Simulation summary

rhombohedral ordered Cs0.5K0.5Cl (No. 166), ε_biax = -0.5% in the (0001) plane / PBE0@PBE / theoretical smallest direct gap 7.130 eV